Calculated properties

With r²SCAN+rVV10, we obtain for AgHg2InSe4 (Cm) an In 5p orbital occupancy per atom of 1.6, a Se 4p orbital occupancy per atom of 4.8 and a barycentre of the filled part of the Se 4p band referenced to the Fermi energy of -2.97 eV.

Calculations on o'-P₂O₅ (Pnma, #62) with r²SCAN+rVV10 yield a P 3p orbital occupancy per atom of 1.1, an occupied P 3p band center relative to the valence band maximum of -6.17 eV, an O 2p orbital occupancy per atom of 4.9 and an occupied O 2p band center relative to the valence band maximum of -3.14 eV.

Calculations on TlSr2ScBr8 (P2/m) with r²SCAN+rVV10 yield a Tl 6s orbital occupancy per atom of 2.0, an occupied Tl 6s band center relative to the valence band maximum of -3.37 eV, a Tl 6p orbital occupancy per atom of 0.8, a Sc 3d orbital occupancy per atom of 1.5, a Br 4p orbital occupancy per atom of 5.6 and an occupied Br 4p band center relative to the valence band maximum of -2.12 eV.

Calculations on TiMoB₃ (titanium molybdenum boride) (Cmcm, #63) with r²SCAN yield a Ti 3d orbital occupancy per atom of 2.9, a barycentre of the filled part of the Ti 3d band referenced to the Fermi energy of -3.36 eV, a Mo 4d orbital occupancy per atom of 5.1, a barycentre of the filled part of the Mo 4d band referenced to the Fermi energy of -3.78 eV, a B 2p orbital occupancy per atom of 2.5 and a barycentre of the filled part of the B 2p band referenced to the Fermi energy of -5.38 eV.

With r²SCAN, we obtain for the Ba-Al-Sn compound Ba₃AlSn₂ (Pnma, #62) a Sn 5p orbital occupancy per atom of 3.9 and a barycentre of the filled part of the Sn 5p band referenced to the Fermi energy of -1.40 eV.

Calculations on Ba₃Nb₂O₂(PO₄)₄ (P1̄, #2) with r²SCAN yield a Ba 5p orbital occupancy per atom of 6.0, an occupied Ba 5p band center relative to the valence band maximum of -10.19 eV, a Nb 4d orbital occupancy per atom of 2.6, an occupied Nb 4d band center relative to the valence band maximum of -3.89 eV, a P 3p orbital occupancy per atom of 1.0 and an occupied P 3p band center relative to the valence band maximum of -4.84 eV.

Calculations on CrTi4Se8 (R-3m) with r²SCAN yield a Cr 3d orbital occupancy per atom of 4.8, a barycentre of the filled part of the Cr 3d band referenced to the Fermi energy of -2.05 eV, a Ti 3d orbital occupancy per atom of 2.7, a barycentre of the filled part of the Ti 3d band referenced to the Fermi energy of -2.93 eV, a Se 4p orbital occupancy per atom of 4.6 and a barycentre of the filled part of the Se 4p band referenced to the Fermi energy of -3.47 eV.

With r²SCAN, we obtain for the Nb-Ni-Al compound Nb₃Ni₆Al₂ (Im3̄m, #229) a Nb 4d orbital occupancy per atom of 4.3, a barycentre of the filled part of the Nb 4d band referenced to the Fermi energy of -2.39 eV, a Ni 3d orbital occupancy per atom of 8.8, a barycentre of the filled part of the Ni 3d band referenced to the Fermi energy of -2.50 eV, an Al 3p orbital occupancy per atom of 2.5 and a barycentre of the filled part of the Al 3p band referenced to the Fermi energy of -3.74 eV.

Calculations on Cs₂SnI₂Cl₄ (I4/mmm, #139) with r²SCAN+rVV10 yield a Cs 5p orbital occupancy per atom of 6.0, an occupied Cs 5p band center relative to the valence band maximum of -6.87 eV, a Sn 5s orbital occupancy per atom of 1.1, an occupied Sn 5s band center relative to the valence band maximum of -7.81 eV, a Sn 5p orbital occupancy per atom of 1.9 and an I 5p orbital occupancy per atom of 5.3.

With r²SCAN, we obtain for the Y-Fe-Co-Al compound Y₂FeCoAl₄ (Amm2, #38) an Al 3p orbital occupancy per atom of 2.3 and a barycentre of the filled part of the Al 3p band referenced to the Fermi energy of -2.73 eV.

With r²SCAN, we obtain for Zr2ZnSi2 (C2/m) a Zr 4d orbital occupancy per atom of 3.3, a barycentre of the filled part of the Zr 4d band referenced to the Fermi energy of -2.36 eV, a Zn 3d orbital occupancy per atom of 9.9, a barycentre of the filled part of the Zn 3d band referenced to the Fermi energy of -8.21 eV, a Si 3p orbital occupancy per atom of 3.2 and a barycentre of the filled part of the Si 3p band referenced to the Fermi energy of -3.80 eV.

With r²SCAN, we obtain for Ru₅Ga₄Ge (ruthenium gallium germanide) (P4/mmm, #123) a Ru 4d orbital occupancy per atom of 7.5, a barycentre of the filled part of the Ru 4d band referenced to the Fermi energy of -2.16 eV, a Ga 4s orbital occupancy per atom of 0.9, a barycentre of the filled part of the Ga 4s band referenced to the Fermi energy of -7.50 eV, a Ga 4p orbital occupancy per atom of 2.0 and a barycentre of the filled part of the Ga 4p band referenced to the Fermi energy of -4.04 eV.